LAK on r2SCAN geometries predicts that an O atom (bonded to 3 In and 1 Zn at 1.96 to 2.22 Å) in In-Zn-O in the amorphous phase (In:Zn at. ratio 5:1) (defect-free, quenched sample 3) (remark: such values missed their lab check; a learned potential made the glass) has a ¹⁷O C_Q of -2.03 MHz. LAK on r2SCAN geometries predicts that an O atom (bonded to 3 Ga at 1.89 to 1.92 Å) in In-Ga-O in the amorphous phase (In:Ga at. ratio 1:1) (defect-free, quenched sample 7) (remark: such values missed their lab check; a learned potential made the glass) has a ¹⁷O C_Q of 5.94 MHz. LAK on r2SCAN geometries gives an O atom (bonded to 2 In and 1 Ga; 3.90 Å from the defect) at interstitial H (charge -1; as H on metal; nearest metals In at 1.8 Å, Ga at 2.2 Å, Zn at 2.6 Å, Zn at 2.7 Å and Ga at 2.9 Å) in amorphous In-Ga-Zn oxide (In:Ga:Zn = 5:1:6) (remark: such values missed their lab check; a learned potential made the glass; usually not the lowest form at this charge) a ¹⁷O C_Q of 4.72 MHz. LAK on r2SCAN geometries gives an O atom (bonded to 2 Ga and 1 Zn; 3.36 Å from the defect) at interstitial H (charge +1; as a hydroxyl; nearest metals Zn at 2.4 Å, Ga at 2.5 Å, Zn at 2.5 Å, In at 2.9 Å and In at 3.1 Å) in amorphous In-Ga-Zn-O (In:Ga:Zn = 3:2:1) (remark: such values missed their lab check; a learned potential made the glass) a ¹⁷O C_Q of 4.92 MHz. r2SCAN with semicore states gives an O atom (bonded to 4 Ga at 1.88 to 2.17 Å) in In-Ga-O in the amorphous phase (In:Ga at. ratio 1:5) (defect-free, quenched sample 5) (remark: such values missed their lab check; a learned potential made the glass) a ¹⁷O C_Q of -2.03 MHz. LAK on r2SCAN geometries predicts that an O atom (bonded to 3 In and 1 Ga; 3.42 Å from the defect) at an O vacancy (charge +2; the missing O was bonded to 1 Ga and 3 Zn; nearest metals Zn at 2.3 Å, Zn at 2.4 Å, Zn at 2.6 Å, Ga at 3.0 Å and Zn at 3.4 Å) in amorphous In-Ga-Zn-O (In:Ga:Zn = 2:1:3) (remark: such values missed their lab check; a learned potential made the glass) has a ¹⁷O C_Q of -2.66 MHz. DFT (r2SCAN) predicts that an O atom (neighbours Zn at 1.97 Å (which has 4 O), In at 2.08 Å (4 O), In at 2.16 Å (5 O), In at 2.55 Å (6 O); 3.02 Å from the defect) at interstitial H (charge -1; as H on metal; nearest metals Zn at 1.7 Å, In at 2.0 Å, Zn at 2.7 Å, In at 2.8 Å and Zn at 2.9 Å) in In-Zn-O in the amorphous phase (In:Zn at. ratio 1:2) (remark: such values missed their lab check; a learned potential made the glass; usually not the lowest form at this charge; includes a lasting rearrangement of the glass; the sign means little, as η is near 1) has a ¹⁷O C_Q of 1.40 MHz and an asymmetry ηQ of the quadrupole coupling tensor of 0.95. DFT (r2SCAN) predicts that an O atom (bonded to 2 Ga and 1 Zn; 3.58 Å from the defect) at an O vacancy (charge +2; the missing O was bonded to 2 Ga and 1 Zn; nearest metals Zn at 2.6 Å, Zn at 3.0 Å, Ga at 3.1 Å, Ga at 3.2 Å and Ga at 3.6 Å) in Ga-Zn-O in the amorphous phase (Ga:Zn at. ratio 2:1) (remark: such values missed their lab check; a learned potential made the glass) has a ¹⁷O C_Q of 5.71 MHz and an asymmetry ηQ of the quadrupole coupling tensor of 0.08. HSE06 on r2SCAN geometries predicts that an O atom (neighbours Ga at 1.96 Å (which has 4 O), Ga at 1.98 Å (4 O), Zn at 1.98 Å (4 O), Zn at 2.24 Å (4 O); 2.81 Å from the defect) at an O vacancy (charge +2; the missing O was bonded to 2 Ga and 2 Zn; nearest metals Zn at 2.1 Å, Ga at 2.5 Å, Zn at 2.5 Å, Ga at 3.3 Å and Ga at 3.3 Å) in amorphous In-Ga-Zn-O (In:Ga:Zn = 1:3:6) (remark: such values missed their lab check; a learned potential made the glass; includes a lasting rearrangement of the glass) has a ¹⁷O C_Q of 3.47 MHz and an asymmetry ηQ of the quadrupole coupling tensor of 0.60. LAK on r2SCAN geometries predicts that an O atom (bonded to 1 In and 2 Zn; 2.73 Å from the defect) at an O vacancy holding one H (charge -1; as H on metal; the missing O was bonded to 2 In, 1 Ga and 1 Zn; nearest metals Ga at 2.1 Å, In at 2.2 Å, Zn at 2.2 Å, In at 2.4 Å and Zn at 3.2 Å) in amorphous In-Ga-Zn oxide (In:Ga:Zn = 1:3:2) (remark: such values missed their lab check; a learned potential made the glass; it may ionize in a larger cell; metals trap two of the electrons, and in HSE06 such forms are almost never as stable as charge +1) has a ¹⁷O C_Q of 5.56 MHz. DFT (r2SCAN) gives an O atom (bonded to 1 In and 3 Ga; 2.74 Å from the defect) at an O vacancy holding one H (charge +1; as H on metal; the missing O was bonded to 2 In and 1 Ga; nearest metals Ga at 1.9 Å, In at 2.7 Å, Ga at 3.0 Å, Ga at 3.2 Å and In at 3.2 Å) in In-Ga-O in the amorphous phase (In:Ga at. ratio 1:2) (remark: such values missed their lab check; a learned potential made the glass) a ¹⁷O C_Q of 2.50 MHz and an asymmetry ηQ of the quadrupole coupling tensor of 0.69. LAK on r2SCAN geometries predicts that an O atom (bonded to 4 Zn; 3.54 Å from the defect) at an O vacancy holding one H (charge +1; as H on metal; the missing O was bonded to 4 Zn; nearest metals Zn at 1.9 Å, Zn at 1.9 Å, Zn at 2.1 Å, Zn at 2.6 Å and Zn at 3.2 Å) in In-Zn-O in the amorphous phase (In:Zn at. ratio 1:5) (remark: such values missed their lab check; a learned potential made the glass) has a ¹⁷O C_Q of -3.17 MHz. r2SCAN with semicore states gives an O atom (bonded to 4 Zn at 1.91 to 2.17 Å) in amorphous Ga-Zn oxide (Ga:Zn = 1:2) (defect-free, quenched sample 3) (remark: such values missed their lab check; a learned potential made the glass) a ¹⁷O C_Q of 1.40 MHz. DFT (r2SCAN) gives an O atom (bonded to 4 Zn; 3.98 Å from the defect) at interstitial H (charge -1; as a hydroxyl; nearest metals Zn at 2.4 Å, Zn at 2.5 Å, Zn at 2.5 Å, Zn at 2.8 Å and Zn at 3.1 Å) in Ga-Zn-O in the amorphous phase (Ga:Zn at. ratio 1:5) (remark: such values missed their lab check; a learned potential made the glass; it may ionize in a larger cell; metals trap two of the electrons, and in HSE06 such forms are almost never as stable as charge +1) a ¹⁷O C_Q of 1.52 MHz and an asymmetry ηQ of the quadrupole coupling tensor of 0.85. DFT (r2SCAN) predicts that an O atom (bonded to 1 Ga and 2 Zn; 2.86 Å from the defect) at an O vacancy holding one H (charge +1; as H on metal; the missing O was bonded to 2 Ga and 1 Zn; nearest metals Ga at 1.8 Å, Zn at 2.1 Å, Ga at 2.8 Å, Zn at 2.9 Å and Ga at 3.2 Å) in amorphous Ga-Zn oxide (Ga:Zn = 1:1) (remark: such values missed their lab check; a learned potential made the glass) has a ¹⁷O C_Q of 4.59 MHz and an asymmetry ηQ of the quadrupole coupling tensor of 0.70. HSE06 on r2SCAN geometries gives an O atom (bonded to 4 In; 3.43 Å from the defect) at an O vacancy (charge 0; the missing O was bonded to 4 In; nearest metals In at 1.7 Å, In at 2.4 Å, In at 2.5 Å, In at 2.8 Å and Zn at 3.7 Å) in In-Zn-O in the amorphous phase (In:Zn at. ratio 2:1) (remark: such values missed their lab check; a learned potential made the glass; includes a lasting rearrangement of the glass) a ¹⁷O C_Q of -2.86 MHz. HSE06 on r2SCAN geometries predicts that an O atom (bonded to 3 Ga; 2.59 Å from the defect) at interstitial H (charge +1; as a hydroxyl; nearest metals Ga at 2.5 Å, Ga at 2.5 Å, Ga at 2.7 Å, Ga at 2.9 Å and Ga at 3.1 Å) in amorphous Ga2O3 (remark: such values missed their lab check; a learned potential made the glass) has a ¹⁷O C_Q of 5.43 MHz. DFT (r2SCAN) predicts that an O atom (bonded to 3 In and 1 Zn; 3.87 Å from the defect) at an O vacancy (charge 0; the missing O was bonded to 2 In and 2 Zn; nearest metals In at 1.6 Å, In at 1.8 Å, Zn at 2.3 Å, Zn at 2.5 Å and Zn at 3.2 Å) in amorphous In-Ga-Zn-O (In:Ga:Zn = 3:1:1) (remark: such values missed their lab check; a learned potential made the glass; includes a lasting rearrangement of the glass) has a ¹⁷O C_Q of 1.78 MHz and an asymmetry ηQ of the quadrupole coupling tensor of 0.06. DFT (r2SCAN) gives an O atom (bonded to 4 In; 2.81 Å from the defect) at interstitial H (charge -1; as H on metal; nearest metals In at 1.8 Å, In at 2.1 Å, In at 2.8 Å, In at 2.9 Å and In at 3.5 Å) in amorphous In-Ga oxide (In:Ga = 3:1) (remark: such values missed their lab check; a learned potential made the glass; usually not the lowest form at this charge; the sign means little, as η is near 1) a ¹⁷O C_Q of 2.47 MHz and an asymmetry ηQ of the quadrupole coupling tensor of 0.95. r2SCAN with semicore states gives an O atom (bonded to 1 In and 2 Ga at 1.89 to 2.13 Å) in amorphous In-Ga oxide (In:Ga = 2:1) (defect-free, quenched sample 6) (remark: such values missed their lab check; a learned potential made the glass) a ¹⁷O C_Q of 4.70 MHz. LAK on r2SCAN geometries gives an O atom (bonded to 4 Zn; 3.19 Å from the defect) at an O vacancy with one H 3.5 Å away (charge -1; as H on metal; the missing O was bonded to 3 In and 1 Zn; the metals nearest to the vacant site are Zn at 1.5 Å, Zn at 1.7 Å, Zn at 1.8 Å, Zn at 2.4 Å and Zn at 3.2 Å) in amorphous InGaZnO4 (remark: such values missed their lab check; a learned potential made the glass; metals trap two of the electrons, and in HSE06 such forms are almost never as stable as charge +1; includes a lasting rearrangement of the glass) a ¹⁷O C_Q of 0.86 MHz. LAK on r2SCAN geometries gives an O atom (of a hydroxyl; neighbours Ga at 1.91 Å (which has 5 O), Ga at 1.91 Å (6 O); H at 0.971 Å; 0.97 Å from the defect) at interstitial H (charge +1; as a hydroxyl; nearest metals Ga at 2.3 Å, Ga at 2.4 Å, Ga at 2.7 Å, Ga at 2.9 Å and Ga at 3.1 Å) in Ga-Zn-O in the amorphous phase (Ga:Zn at. ratio 5:1) (remark: such values missed their lab check; a learned potential made the glass; the sign means little, as η is near 1) a ¹⁷O C_Q of 6.84 MHz and an asymmetry ηQ of the quadrupole coupling tensor of 0.91. HSE06 on r2SCAN geometries predicts that an O atom (bonded to 2 Ga and 1 Zn; 3.48 Å from the defect) at an O vacancy (charge +2; the missing O was bonded to 1 In, 1 Ga and 1 Zn; nearest metals Zn at 2.4 Å, Ga at 2.8 Å, In at 2.9 Å, Ga at 3.1 Å and Ga at 3.2 Å) in amorphous In-Ga-Zn-O (In:Ga:Zn = 1:2:1) (remark: such values missed their lab check; a learned potential made the glass) has a ¹⁷O C_Q of 4.55 MHz. DFT (r2SCAN) gives an O atom (bonded to 1 In and 2 Ga; 3.01 Å from the defect) at an O vacancy holding two H (charge +2; as one H on metal and a hydroxyl; the missing O was bonded to 1 In, 1 Ga and 1 Zn; nearest metals Ga at 2.1 Å, Zn at 2.2 Å, In at 2.7 Å, Ga at 2.8 Å and Zn at 3.1 Å) in amorphous In-Ga-Zn oxide (In:Ga:Zn = 1:4:1) (remark: such values missed their lab check; a learned potential made the glass) a ¹⁷O C_Q of 6.56 MHz and an asymmetry ηQ of the quadrupole coupling tensor of 0.19.